{"compound": "palladium germanide Pd2Ge", "space_group": "P4/nmm", "method": "MS2", "volume per atom [Å³/atom]": 15.2}
{"compound": "Ti-Mo compound Ti3Mo", "space_group": "Cmcm", "method": "rVV10", "remark": "doubtful: the average over energy may be far from the value at the Fermi level itself, and can even change the other way", "density of states N(E) averaged over approximately E_F ± 0.2 eV [states/eV per atom]": 1.468}
{"compound": "NiAgCu2", "space_group": "P2/m", "system": "+1% biaxial strain in the (100) plane", "method": "r²SCAN", "maximum first-shell Ni–neighbour separation r_max [angstrom]": 2.694, "out-of-plane strain ε_⊥ for the (100) orientation [%]": -0.787}
{"compound": "NiAg2Sn3", "space_group": "P3m1", "method": "optPBE-vdW", "density of states N(E) averaged over approximately E_F ± 0.2 eV [states/eV per atom]": 0.547}
{"compound": "Ni4In2SnSb", "space_group": "Pm", "method": "MACE-MPA-0 (machine-learned potential)", "bulk modulus [GPa]": 104}
{"compound": "EuCu4P3", "space_group": "P4/mmm", "method": "HSE06", "density of states N(E) averaged over approximately E_F ± 0.2 eV [states/eV per atom]": 0.216, "electron spin polarization in an energy window around E_F [%]": -1.48, "arithmetic mean of the Voigt and Reuss shear moduli [GPa]": 58.49, "Young's modulus E in the Hill approximation [GPa]": 146.6, "second-order elastic constant C11 [GPa]": 184.5, "second-order elastic constant C12 [GPa]": 39.14}
{"compound": "monoclinic Nb12WO33", "system": "(100) in-plane biaxial strain of -0.5%", "method": "AK13", "theoretical band gap E_g [eV]": 2.54}
{"compound": "CuC2N3", "space_group": "Cmcm", "method": "DD-r2SCANH", "theoretical lowest direct bandgap [eV]": 4.403}
{"compound": "Nb-Co-Ni-Al compound NbCoNiAl", "space_group": "P-43m", "method": "PBEsol+DMFT", "maximum dynamically screened moment of a d shell in the paramagnetic state [μB]": 0.755, "highest instantaneous on-site magnetic moment of the d electrons [μB]": 1.718, "quasiparticle mass enhancement factor m*/m_b": 1.776}
{"compound": "Ca8Pd5AuZn2", "space_group": "Fmm2", "system": "Fmm2 order with 33% unlike pairs", "method": "SevenNet-l3i5 (machine-learned potential)", "E_form [eV atom⁻¹]": -0.64}
{"compound": "Si5CSn4", "space_group": "R3m", "system": "biaxially strained by +1% in the (11-20) plane, cell otherwise fixed", "method": "LDA", "density of states N(E) averaged over approximately E_F ± 0.2 eV [states/eV per atom]": 0.083}
{"compound": "molybdenum chromium indium boride MoCr2InB4", "space_group": "Pmmm", "method": "N12", "volume per atom [Å³/atom]": 10.0}
{"compound": "Ta-Cu compound TaCu2", "space_group": "Immm", "method": "HSE06", "volume per atom [Å³/atom]": 13.9}
{"compound": "calcium nickel fluoride CaNiF6", "space_group": "R-3", "system": "(11-20) in-plane biaxial strain of +3.6%", "method": "r²SCAN", "remark": "doubtful: two programs disagree under PBEsol", "optical reflectivity at a wavelength of 589 nm [%]": 12.07, "refractive index at a wavelength of 589 nm": 2.064}
{"compound": "yttrium germanide YGe2", "space_group": "C2/m", "method": "r²SCAN", "E_form [eV atom⁻¹]": -0.58}
{"compound": "manganese technetium fluoride MnTcF6", "space_group": "Fm-3m", "system": "antiferromagnetic order between adjacent (111) planes", "method": "WC", "largest on-site spin moment [μB]": 4.438}
{"compound": "magnesium scandium vanadium oxide Mg2ScVO6", "space_group": "R3", "method": "DSH", "theoretical band gap E_g [eV]": 4.94}
{"compound": "ScTa2Ga4", "space_group": "I4/mmm", "system": "-1.5% biaxial strain in the (001) plane", "method": "PBEsol", "density of states N(E) averaged over approximately E_F ± 0.2 eV [states/eV per atom]": 0.379, "total energy per atom referenced to zero strain [meV/atom]": 7.265, "mean biaxial stress (tension positive) [GPa]": -4.631}
{"compound": "C16H15", "space_group": "P-1", "system": "under 2 GPa", "method": "r2SCAN+D3(BJ)", "volume per atom [Å³/atom]": 7.7}
{"compound": "Nb-W-Co compound NbWCo4", "space_group": "F-43m", "method": "vdW-DF2", "magnetic moment [μ_B/atom]": 0.17}
{"compound": "Pt2Sn2MoWS12", "space_group": "C2", "method": "PBEsol+DMFT", "maximum dynamically screened moment of a d shell in the paramagnetic state [μB]": 0.266, "highest instantaneous on-site magnetic moment of the d electrons [μB]": 1.881}
{"compound": "Cs2TeO2F4", "space_group": "I4/mmm", "system": "at 4 GPa", "method": "PBEsol", "volume per atom [Å³/atom]": 17.9}
{"compound": "palladium nickel silicide Pd2NiSi4", "space_group": "C2/m", "method": "HSE06", "remark": "without LO-TO splitting", "top zone-centre optical mode [cm-1]": 366}
{"compound": "chromium silicide CrSi2", "space_group": "Fddd", "system": "shear strain of +1.12% between the [010] and [100] directions", "expt.": "CrSi2 (P6222): refractive index = 5.462 (at 1549.8 nm, polycrystalline film)", "method": "HSE06", "threshold energy for strong absorption (10 per micrometer) [eV]": 1.431, "optical reflectivity at a wavelength of 589 nm [%]": 41.69, "refractive index at a wavelength of 589 nm": 4.462, "k at 589 nm": 0.879, "refractive index at a wavelength of 193 nm": 3.258, "k at 193 nm": 3.528}
{"compound": "HfGaS2", "space_group": "R-3m", "method": "PBEsol", "remark": "without LO-TO splitting", "top zone-centre optical mode [cm-1]": 347}
{"compound": "lanthanum scandium aluminum oxide La2ScAlO6", "space_group": "R-3", "method": "PBEsol", "theoretical lowest direct bandgap [eV]": 4.429}
{"compound": "Cd2SnSe3S", "space_group": "Cm", "method": "PBEsol+D3(BJ)", "effective mass of electrons [mₑ]": 0.16}
{"compound": "Fe-Co-Pt compound FeCo2Pt3", "space_group": "Cm", "method": "HSE06", "magnetic moment [μ_B/atom]": 1.41}
{"compound": "Co-Cu compound CoCu7", "space_group": "Fm-3m", "method": "PBEsol", "remark": "not the ground state", "magnetic moment [μ_B/atom]": 0.12}
{"compound": "strontium zirconium niobium oxide Sr2ZrNbO6", "space_group": "Fm-3m", "method": "PBEsol", "volume per atom [Å³/atom]": 13.5}
{"compound": "Ga2BAs2Sb", "space_group": "P3m1", "method": "r²SCAN", "bulk modulus [GPa]": 76}
{"compound": "cadmium aluminum oxide CdAl2O4", "space_group": "Imma", "system": "at the lattice parameters of CdFe2O4", "method": "HSE03", "theoretical band gap E_g [eV]": 2.99}